Computed values

## Sn₂AlBa₂ (Ibam)
DFT-r2SCAN results
ε_1 at 633 nm: 7.3
ε_2 at 633 nm: 13

## InPd₈Mg₂ (C2/m)
DFT-r2SCAN results
ε_1 at 633 nm: -7.6
ε_2 at 633 nm: 19

## Ta₂Zr (Fd3̄m)
DFT-r2SCAN results
ε_1 at 633 nm: 5.9
ε_2 at 633 nm: 25

## RuMg₄ (I4/m)
DFT-r2SCAN results
ε_1 at 633 nm: 5.7
ε_2 at 633 nm: 15

## Ir₃Sr₂Ge (R3̄m)
DFT-r2SCAN results
ε_1 at 633 nm: -13
ε_2 at 633 nm: 24

## CaPd2Ga5 (Immm)
DFT-r2SCAN results
ε_1 at 633 nm: -14
ε_2 at 633 nm: 26

## Ca2Pt4Ga3Si (P-4m2)
DFT-r2SCAN results
ε_1 at 633 nm: -12
ε_2 at 633 nm: 16

## Sn₄AuPd₂ (R3̄m)
DFT-r2SCAN results
ε_1 at 633 nm: -4.0
ε_2 at 633 nm: 23

## Zn₃MgY (Cmcm)
DFT-r2SCAN results
ε_1 at 633 nm: -11
ε_2 at 633 nm: 17

## Al₃AgSr (I4mm)
DFT-r2SCAN results
ε_1 at 633 nm: -6.2
ε_2 at 633 nm: 22

## ThAg₃Br₂Cl₆ (C2/m)
r2SCAN+rVV10 results
ε_1 at 633 nm: 3.1
ε_2 at 633 nm: 0.47

## Sr3Pd2Au2Ge4 (Immm)
DFT-r2SCAN results
ε_1 at 633 nm: -3.3
ε_2 at 633 nm: 9.5

## AlPd₂MgSr₂ (Ibam)
DFT-r2SCAN results
ε_1 at 633 nm: -10
ε_2 at 633 nm: 10

## Ba3PtAu (Cmmm)
DFT-r2SCAN results
ε_1 at 633 nm: -3.7
ε_2 at 633 nm: 7.1

## Al₇Ni₃ (Im3̄m)
DFT-r2SCAN results
ε_1 at 633 nm: 8.9
ε_2 at 633 nm: 35

## IrTa₃ (Pm3̄n)
DFT-r2SCAN results
ε_1 at 633 nm: 7.0
ε_2 at 633 nm: 36